DFT results

Formula  System  Method  Remark  Result
H2O2* decomposition to 2 OH* on the (111) surface of rhodium already carrying 1.9 cyclopentadienyl (Cp) groups per square nanometer  surface cell area 1.57 nm²  r²SCAN+rVV10//rev-vdW-DF2  not checked against measurements; the slab's lower magnetic state isn't used  reaction energy (each species adsorbed separately) -3.05 eV
the reaction NH3* → NH2* + H* on Ir(211) precovered with 1.6 (MeCp) per nm²  1.82 nm² cell  RPBE//rev-vdW-DF2  not checked against measurements  reaction energy (each species adsorbed separately) -0.65 eV
amorphous GeSe  reaction Ge-Se + H2 → Ge-H + H-Se of one molecule with one Ge-Se bond, at one 2.38 Å bond picked as typical, with the attacked Ge bonded to 2 Se and 2 Ge, and the leaving Se to 2 Ge at an angle of 105° to the bond  rev-vdW-DF2 on r²SCAN+rVV10 geometries  the same calculation in r2SCAN+rVV10 missed its lab check on reaction energies; a learned potential made the glass  reaction energy (from the free gas and the empty glass, negative if favourable) 1.23 eV
dissociation of adsorbed HI into adsorbed H and I on Si-terminated NbSi2(10-12) precovered with 5.2 I per nm²  surface cell area 1.53 nm²  r²SCAN+rVV10//rev-vdW-DF2  not checked against measurements  reaction energy (each species adsorbed separately) -1.20 eV
reaction AlH2(Me-amd)* → AlH2* + Me-amd* on Al/Cu-terminated η2-CuAl(001) (axes b < c < a)  Me-amd: N,N'-dimethylacetamidinate  optB88-vdW//rev-vdW-DF2  this method puts whole depositions too far uphill  reaction energy (each species adsorbed separately) -0.06 eV
amorphous Si4O5N2 network  reaction Si-O + H2 → Si-H + H-O of one molecule with one Si-O bond, attacked Si centre linked to 2 O and 2 N, at one 1.65 Å bond selected for a low-lying TS and product, leaving O shared by 2 Si at an angle of 91°  r²SCAN on r²SCAN+rVV10 geometries  the same calculation in r2SCAN+rVV10 missed its lab check on reaction energies; a learned potential made the glass  reaction energy (from the free gas and the empty glass, negative if favourable) -0.08 eV
reaction Ti(CH3)2Cp2* → Ti(CH2)(CH3)Cp2* + H* on N/Ti-terminated TiN(100)  -  r²SCAN+rVV10//rev-vdW-DF2  this method puts whole depositions too far uphill  reaction energy (each species adsorbed separately) 0.77 eV
*CH3C(CH2)O → *CH3C(CH)O + *H over Pt(111)  -  rev-vdW-DF2  not checked against measurements  reaction energy (each species adsorbed separately) -0.17 eV